Simulation summary

[r²SCAN] amorphous In-Ga-Zn oxide (In:Ga:Zn = 2:3:1), O atom (bonded to 1 In, 1 Ga and 2 Zn; 2.84 Å from the defect) at an O vacancy (charge +2; the missing O was bonded to 1 In and 2 Ga; nearest metals In at 2.2 Å, Ga at 2.2 Å, Ga at 2.3 Å, In at 3.4 Å and Zn at 3.4 Å) (remark: such values missed their lab check; a learned potential made the glass): quadrupole coupling C_Q of ¹⁷O = -1.81 MHz, field-gradient asymmetry η = 0.68
[BEEF-vdW + harmonic transition-state theory on rescaled rev-vdW-DF2 geometries and vibrations] N migration at Rh(110) (toward the bulk), starting at the energetically preferred surface site and ending at the preferred site in the first 2.15 Å below the surface, 1.6 N atoms/nm²: log10 of the rate constant in s⁻¹ (200 °C) = 3.1, log10 of the rate constant in s⁻¹ (300 °C) = 4.8, log10 of the rate constant in s⁻¹ (400 °C) = 5.9
[ωB97M-V/SMD//B3LYP-D4 with 12 explicit outer waters and a learned potential's vibrations] aqueous conversion of [Cu(C2H3N3)(OH)] (linear, singlet, ligand bound by 1 ring N, protonated at ring N) to [Cu(C2H2N3)(H2O)2] (T-shaped, singlet, ligand bound by 1 ring N), balanced by liquid water; ligand, in any protonation state: 1,2,4-triazole (remark: not checked against measurements; unsure by about 10 kJ/mol): standard Gibbs energy change at 25 °C = 2.0 kJ/mol
[DFT-LDA] antipolar Pbca-ZrO₂ with 6.25% of the host cations replaced by gallium and 6.25% by niobium, fully relaxed, single Zr₂₈Ga₂Nb₂O₆₄ SQS (remark: not checked against measurements): energy relative to the polar Pca21 phase = 1.3 meV per formula unit